Computed values

r2SCAN+U+rVV10 predicts that scacchite (Cl₂Mn) (R3̄m, rhombohedral) has a density of 3.05 g/cm³ and an energy above competing phases of -522 meV/atom. Experiment gives it a density of 2.977 g/cm³ (scacchite, given as specific gravity).
r2SCAN+rVV10 predicts that magnesium telluride (MgTe) (P4₂/mnm, tetragonal) has a density of 3.63 g/cm³, an energy above competing phases of 38 meV/atom and a cohesive energy of 3.15 eV/atom. As measured, MgTe (phase not stated) has a cohesive energy of 132 kcal/mol, or 2.86 eV per atom (four-coordinate structure). As measured, MgTe (wurtzite, P63mc) has a density of 3.85 g/cm³.
r²SCAN gives cobalt silicide (Co₃Si₅) (P6̄m2, hexagonal) a density of 5.16 g/cm³, an energy above competing phases of 180 meV/atom, a cohesive energy of 4.93 eV/atom and a states at Fermi level of 0.43 per eV per atom.
r²SCAN gives magnesium gallium oxide (Mg₆Ga₂O₉) (R3̄m, rhombohedral) a density of 4.14 g/cm³ and a cohesive energy of 5.12 eV/atom.
PBEsol predicts that HfN₄O₄Sc₇ (P4/mmm, tetragonal) has a density of 5.82 g/cm³, an energy above competing phases of 39 meV/atom and a states at Fermi level of 0.27 per eV per atom.
r²SCAN gives La3MoO6 (C2/m) a density of 6.17 g/cm³, an energy above competing phases of 49 meV/atom and a cohesive energy of 6.69 eV/atom.
r²SCAN predicts that the Np-Pt-Bi compound Np₂Pt₂Bi (P4/mbm, tetragonal) has a density of 15.00 g/cm³, an energy above competing phases of 13 meV/atom, a cohesive energy of 5.43 eV/atom and a states at Fermi level of 0.39 per eV per atom.
r²SCAN gives gadolinium iridium oxide (GdIrO₃) (Imma, orthorhombic) a density of 10.00 g/cm³.
r²SCAN predicts that ClLiO₄ (Pnma, orthorhombic) has a density of 2.50 g/cm³, an energy above competing phases of 63 meV/atom and a cohesive energy of 3.02 eV/atom. Measurements on it find a density of 2.43 g/cm³ (orthorhombic, 293 K).
r²SCAN predicts that molybdenum sulfide (MoS₃) (P1̄, triclinic) has a density of 3.64 g/cm³, an energy above competing phases of 4 meV/atom and a cohesive energy of 4.35 eV/atom.
r2SCAN+U gives calcium vanadium oxide (CaVO₃) (P2₁/c, monoclinic) a density of 4.29 g/cm³. Experiment gives CaVO3 (perovskite type, Pnma) a density of 4.291 g/cm³ (X-ray cell volume).
r2SCAN+rVV10 predicts that calcium lanthanum nitride (CaLaN) (P4/nmm, tetragonal) has a density of 4.31 g/cm³ and a cohesive energy of 4.75 eV/atom.
r²SCAN predicts that scandium molybdenum nitride (Sc₄MoN₄) (P4/nmm, tetragonal) has a density of 5.16 g/cm³, an energy above competing phases of 22 meV/atom, a cohesive energy of 6.46 eV/atom and a states at Fermi level of 0.15 per eV per atom.
r²SCAN predicts that chromium nickel silicide (CrNiSi₂) (P2₁, monoclinic) has a density of 5.91 g/cm³, an energy above competing phases of 127 meV/atom, a cohesive energy of 4.62 eV/atom and a states at Fermi level of 0.48 per eV per atom.
r2SCAN+rVV10 predicts that MnRh3Sb4 (Pm) has a density of 8.94 g/cm³, a cohesive energy of 4.45 eV/atom and a states at Fermi level of 0.232 per eV per atom.
r2SCAN+rVV10 gives niobium nickel selenide (NbNi₃Se₅) (Cm, monoclinic) a density of 6.70 g/cm³, an energy above competing phases of 37 meV/atom, a cohesive energy of 4.44 eV/atom and a states at Fermi level of 0.27 per eV per atom.